| formula | space group | system | theory | remark | result |
|---|---|---|---|---|---|
| HgPbSTe | P3m1 | constrained to the CdHgSTe lattice | GGA-PBE | - | density of states within about 0.2 eV of the Fermi level 0.181 states/eV per atom; mean Fermi velocity 2.832 10⁵ m/s |
| ZrHf2CN2 | P-3m1 | under uniaxial strain of +3% in the [0001] direction | GGA-PBEsol | - | density of states within about 0.2 eV of the Fermi level 0.265 states/eV per atom; energy relative to the unstrained cell 12.59 meV/atom; uniaxial stress, positive in tension 11.44 GPa |
| B2 nickel monoaluminide | - | - | GGA-PBE | - | density of states within about 0.2 eV of the Fermi level 0.415 states/eV per atom; mean Fermi velocity 7.325 10⁵ m/s |
| TlAgAsCl | P3m1 | at p = 2 GPa | rev-vdW-DF2 | doubtful | density of states within about 0.2 eV of the Fermi level 0.604 states/eV per atom; mean Fermi velocity 3.335 10⁵ m/s |
| TaN (tantalum nitride) | P6_3mc | - | r²SCAN | - | density of states within about 0.2 eV of the Fermi level 0.191 states/eV per atom; mean Fermi velocity 2.914 10⁵ m/s |
| TiSeS | P-3m1 | - | r²SCAN | - | density of states within about 0.2 eV of the Fermi level 0.211 states/eV per atom |
| ZrReS4 | P-6m2 | +1% biaxial strain in the (0001) plane | r2SCAN+SOC | - | density of states within about 0.2 eV of the Fermi level 0.517 states/eV per atom |
| alpha-tantalum | - | - | PBEsol+SOC | - | density of states within about 0.2 eV of the Fermi level 1.409 states/eV per atom; mean Fermi velocity 5.740 10⁵ m/s |
| NaSb | P4/mmm | - | r²SCAN | - | density of states within about 0.2 eV of the Fermi level 0.282 states/eV per atom; mean Fermi velocity 12.26 10⁵ m/s |
| EuGa3Al | I4mm | +1.6% uniaxial strain along [001] | GGA-PBE | doubtful | density of states within about 0.2 eV of the Fermi level 0.379 states/eV per atom; spin polarisation near the Fermi level 43.75 % |
| Ti2W3 | C2/m | - | GGA-PBEsol | - | density of states within about 0.2 eV of the Fermi level 1.089 states/eV per atom |
| SiC | P-6m2 | - | GGA-PBEsol | - | density of states within about 0.2 eV of the Fermi level 0.283 states/eV per atom; mean Fermi velocity 10.85 10⁵ m/s; energy relative to the P3m1 structure 1234 meV/atom |
| Ga2SSeTe | - | nanosheet | GGA-PBE | - | density of states within about 0.2 eV of the Fermi level 0.248 states/eV per atom |
| Ru2SrPbO6 | Amm2 | constrained to the BaSrRu2O6 lattice | GGA-PBEsol | - | density of states within about 0.2 eV of the Fermi level 0.638 states/eV per atom |
| In2CeAs2 | P-3m1 | on the lattice of Li2CeAs2 | GGA-PBEsol | - | density of states within about 0.2 eV of the Fermi level 1.020 states/eV per atom |
| TlPd5As | P4/mmm | - | r²SCAN | - | density of states within about 0.2 eV of the Fermi level 0.155 states/eV per atom |
| NbMnP2 | P-3m1 | - | GGA-PBE | - | density of states within about 0.2 eV of the Fermi level 0.547 states/eV per atom; mean Fermi velocity 3.270 10⁵ m/s; spin polarisation near the Fermi level -6.23 %; largest spin moment on one atom 1.820 μB |
| Nb | Fm-3m | - | AM05 | - | density of states within about 0.2 eV of the Fermi level 1.455 states/eV per atom; mean Fermi velocity 5.284 10⁵ m/s |
| MgCa2Li | Fm-3m | biaxially strained by -1.5% in the (001) plane, cell otherwise fixed | GGA-PBE | - | density of states within about 0.2 eV of the Fermi level 1.089 states/eV per atom; mean Fermi velocity 4.332 10⁵ m/s; energy relative to the unstrained cell 2.195 meV/atom; mean in-plane stress, positive in tension -0.695 GPa |
| RuNb3N4 | P3m1 | biaxial ε∥ = -0.75%, (0001) plane | r²SCAN | - | density of states within about 0.2 eV of the Fermi level 0.383 states/eV per atom |
| ReMoS4 | - | nanosheet, uniaxially strained in-plane by +1%, normal to a shortest lattice vector, remaining dimensions unchanged | MS2 | - | density of states within about 0.2 eV of the Fermi level 0.552 states/eV per atom |
| PtPdGe2 | Pmn21 | - | GGA-PBE | - | density of states within about 0.2 eV of the Fermi level 0.280 states/eV per atom |
| SnMo | P2_13 | - | TPSS | - | density of states within about 0.2 eV of the Fermi level 0.953 states/eV per atom |
| NbMoS3Se | Pm | - | LDA | - | density of states within about 0.2 eV of the Fermi level 0.501 states/eV per atom |
| simple cubic tin | - | - | r²SCAN | - | density of states within about 0.2 eV of the Fermi level 0.546 states/eV per atom; mean Fermi velocity 13.55 10⁵ m/s |
| Pt6GaPb | P4/mmm | +1.5% biaxial strain in the (100) plane, other dimensions held | r²SCAN | - | density of states within about 0.2 eV of the Fermi level 0.505 states/eV per atom; energy relative to the unstrained cell 9.496 meV/atom; mean in-plane stress, positive in tension 5.977 GPa |
| cubic titanium carbide | - | - | GGA-PBE | - | density of states within about 0.2 eV of the Fermi level 0.151 states/eV per atom; mean Fermi velocity 5.642 10⁵ m/s |
| Nb2S5 | I4/mmm | at p = 2 GPa | LDA | - | density of states within about 0.2 eV of the Fermi level 0.429 states/eV per atom |
| Ni3S2 (nickel subsulfide) | R32 | - | GGA-PBEsol | - | density of states within about 0.2 eV of the Fermi level 0.385 states/eV per atom |
| Sn5Si3C2 | Cm | - | r²SCAN | - | density of states within about 0.2 eV of the Fermi level 0.333 states/eV per atom |
| CoB (cobalt monoboride) | Pnma | at p = 10 GPa | r²SCAN | doubtful | density of states within about 0.2 eV of the Fermi level 0.160 states/eV per atom |
| PtTiZr2Si4 | Pm | biaxial ε∥ = +2%, (001) plane | WC | - | density of states within about 0.2 eV of the Fermi level 0.503 states/eV per atom |